Computed values

HSE06 gives the (010) surface of HgZn4S4Se (Imm2) (7.8 Å film) an ionisation energy of 6.2 eV.

LDA gives a (110)-oriented Sc₂InAlN₄ surface (P4/mmm, #123) (11.1 Å thick film) an ionisation energy of 4.3 eV.

HSEsol gives a sheet of CaCdI4 (C2/m) (2 layers) an ionisation energy of 7.3 eV.

HSE06 gives a (001) film of Sr2NF (about 13 Å thick, with Br for the outermost F) an ionisation energy of 4.3 eV.

TPSS predicts that a (010)-oriented Sr₂Ag₂ZrS₅ surface (C2/m, #12) (7.7 Å thick film) has an ionisation energy of 5.4 eV.

LDA predicts that a free-standing 2D crystal of Ge₂ZrF₈ (C2/m, #12) (1 layer thick) has an ionisation energy of 7.3 eV.

HISS+SOC predicts that a (110)-oriented MgCu₂SnSe₄ surface (Pmn2₁, #31) (10.6 Å thick film) has an ionisation energy of 5.8 eV.

PBEsol gives a (010)-oriented AgHg₂InS₄ surface (Cm, #8) (4.1 Å thick film) an ionisation energy of 5.8 eV.

HISS gives a (010)-oriented CuMnBiSe₃ surface (P2₁/m, #11) (7.8 Å thick film) (remark: not the ground state) an ionisation energy of 6.0 eV.

PBEsol gives the (100) surface of Al2MoO6 (P42/mnm) (6.7 Å film) an ionisation energy of 7.1 eV.

HSEsol predicts that a (010)-oriented Ga₄N₃As surface (Cm, #8) (5.0 Å thick film) has an ionisation energy of 5.9 eV.

PBEsol gives a (100)-oriented Mg₂CdZn₂S₅ surface (I4̄m2, #119) (7.8 Å thick film) an ionisation energy of 6.1 eV.